Calculated properties

Calculations on the (100) surface of BaCaCdPAs (Cmc21) (8.7 Å film) with r2SCAN yield an ionization potential of 3.78 eV.
With PBEsol, we obtain for Au on the Ni site (site 1 of 2) in calcium nickel oxide (CaNi4O8) (R-3m, No. 166) (1 out of 8) a lattice constant a of 5.758 Å, a lattice constant c of 16.39 Å, a mean distance from the doped site to its 6 nearest neighbours of 1.995 Å and a change in volume per atom of 3.156 %.
With r2SCAN, we obtain for zirconium niobium carbide (Zr5NbC5) (C2/m, No. 12) a formation energy of -0.93 eV per atom.
Calculations on the (100) intermetallic Zr4CoPt surface (I422, No. 97) (6.5 Å slab) with r2SCAN+rVV10 yield a surface energy of 2.15 J/m².
With r2SCAN, we obtain for Au on the Pd site in intermetallic WPd12 (Im-3, No. 204) (1 out of 24) a substitution energy of -0.09 eV.
Calculations on V substituting for Ti (3-fold site) in Ti4W4C5 (R3m) (1 in 8) with r2SCAN yield a lattice constant a of 6.020 Å, a lattice constant c of 14.68 Å, a mean distance from the doped site to its 3 nearest neighbours of 2.035 Å and a change in volume per atom of -0.715 %.
Calculations on the (110) surface of scandium indium gallium nitride (Sc2In2GaN5) (C2/m, No. 12) (12.1 Å slab) with r2SCAN+rVV10 yield an ionization potential of 4.36 eV.
Calculations on Cd on the Ag site in intermetallic Au2AgSn (P4/mmm, No. 123) (1 out of 8) with HSE06 yield a substitution energy of -0.19 eV.
With HISS, we obtain for Ba on the La site in lanthanum rhodium phosphide (LaRhP) (I4_1md, No. 109) (1 out of 10) a density of states within about 0.4 eV of the Fermi level of 0.383 states/eV per atom.
With r2SCAN, we obtain for intermetallic Co6Pd (R-3m, No. 166) a net magnetic moment of 1.65 μB per atom.
Calculations on the (10-11) intermetallic La6Al7 surface (R-3m, No. 166) (9.9 Å slab) with HSE06 yield a work function of 2.84 eV.
With PET-MAD-S 1.6 (machine-learned potential), we obtain for Hf5RuRh4 (P4/mmm) a volume of 17.3 Å³ per atom.